First-principles data

When Hf3NiC (space group Cmcm) is calculated with DFT-r2SCAN, the 5d-projected electron count per Hf site in the occupied bands is 3.0, the hafnium 5d band centre (filled states only, Fermi level at zero) is -2.20 eV, the 3d-projected electron count per Ni site in the occupied bands is 8.8, the nickel 3d band centre (filled states only, Fermi level at zero) is -2.29 eV, the 2p-projected electron count per C site in the occupied bands is 3.4 and the carbon 2p band centre (filled states only, Fermi level at zero) is -3.14 eV. When K3NdSi2O7 (space group #193) is calculated with DFT-r2SCAN, the 3p-projected electron count per K site in the occupied bands is 6.0, the occupied K 3p band center relative to the valence band maximum is -12.20 eV, the 5d-projected electron count per Nd site in the occupied bands is 1.3, the occupied Nd 5d band center relative to the valence band maximum is -2.60 eV, the 3p-projected electron count per Si site in the occupied bands is 0.9 and the occupied Si 3p band center relative to the valence band maximum is -3.56 eV. When Pd8Se2S (space group #12) is calculated with DFT-r2SCAN, the main component V_zz of the EFG tensor at Se is 4.10 ×10²¹ V/m², the η of the EFG at Se is 0.95, the main component V_zz of the EFG tensor at S is -2.79 ×10²¹ V/m², the η of the EFG at S is 0.29, the absolute value of the nuclear quadrupole coupling constant of sulfur is 4.69 MHz and the highest nuclear quadrupole resonance frequency of sulfur is 2.38 MHz. We ran DFT-r2SCAN on RhPd6Au (space group #123) and found that its shortest Pd–Pd distance is 2.74 Å, its NN Rh–Pd separation is 2.74 Å and its NN Pd–Au separation is 2.78 Å. We ran r2SCAN+rVV10 on Ti5Te8 (space group C2/m) and found that its modulus of rigidity (G) is 35.2 GPa, its E is 85.8 GPa, its Poisson ratio (ν) is 0.22, its mass density is 6.26 g/cm3, its inverse volume compressibility is 51.0 GPa and its universal anisotropy factor A_U is 0.30. When Ba4Y2Cu5FeO14 (space group #65) is calculated with DFT-HSE06, the computed bandgap energy is 0.07 eV. We ran DFT-r2SCAN on HfTa3Ni2 (space group #42) and found that its modulus of rigidity (G) is 59.4 GPa, its E is 163 GPa, its Poisson ratio (ν) is 0.37, its mass density is 14.6 g/cm3, its inverse volume compressibility is 206 GPa and its universal anisotropy factor A_U is 0.99. When WNiP8 (space group #163) is calculated with DFT-r2SCAN, the worst-axis ρ_0λ is 63.9 ×10⁻¹⁶ Ω m². When Ba4TeSeI2 (space group #10) is calculated with DFT-HSE06, the computed bandgap energy is 0.00 eV. We ran DFT-r2SCAN on HfNiBC (space group #129) and found that its ratio of absorption cross-section to particle volume for a small sphere suspended in water at wavelengths of 400 to 700 nm is 17 μm²/μm³ and its ratio of absorption cross-section to particle volume for a small sphere suspended in water at wavelengths of 700 to 1350 nm is 6.3 μm²/μm³. We ran DFT-r2SCAN on GdYbRh2B2N2 (space group P4mm) and found that its computed band gap in the presence of spin-orbit coupling is 0.00 eV. When lanthanum orthoantimonate (space group #14) is calculated with DFT-r2SCAN, the Pugh ratio (K/G) is 2.54, the longitudinal sound velocity is 5.89 km s⁻¹, the shear-wave speed c_s is 2.99 km s⁻¹, the Debye-averaged speed of sound is 3.36 km s⁻¹, the Θ_D is 417 K and the minimum lattice thermal conductivity κ_min is 1.2 W/(m·K).